Calculated properties

CsTl₂SbBr₆ (R3) was studied in r2SCAN shifted to the HSE06 gap + spin-orbit coupling, where its direct-transition absorption onset at α = 1 × 10⁴ cm⁻¹ equals 3.21 eV, its calculated absorption threshold measured from the band-gap energy equals 0.04 eV, its direct-transition absorption onset at α = 10 × 10⁴ cm⁻¹ equals 3.40 eV, its α_dir(589 nm) equals 0.00 per μm and its ideal solar cell efficiency for a 0.5 μm thick absorber with direct absorption only equals 2.7 %. Within r2SCAN shifted to the HSE06 gap, Ca3(BO3)2 (P-1) is found to have a direct-transition absorption onset at α = 1 × 10⁴ cm⁻¹ of 6.91 eV, a calculated absorption threshold measured from the band-gap energy of 1.07 eV, a direct-transition absorption onset at α = 10 × 10⁴ cm⁻¹ of 7.71 eV, an α_dir(589 nm) of 0.00 per μm and an ideal solar cell efficiency for a 0.5 μm thick absorber with direct absorption only of 0.0 %.